{"compound": "OH-terminated amorphous HfO₂ (6.7 OH nm⁻²)", "system": "reaction Hf(NMe2)4 → HfC8H24N4(H)* (in which the surface's O-H bond parts, with what it took from the surface in brackets; Hf(NMe2)4 = tetrakis(dimethylamido)hafnium) at a full inhibitor layer of 2,2,6,6-tetramethyl-3,5-heptanedione (enol) (bound by Hthd + OH* → C11H19O2* + H2O; 1.7 per nm²), in-plane cell area 1.19 nm²", "method": "r2SCAN+rVV10", "remark": "one patch of a glass that a learned potential made", "r‡(N–H) for the reacting atoms [Å]": 1.25, "r‡(O–H) for the reacting atoms [Å]": 1.29}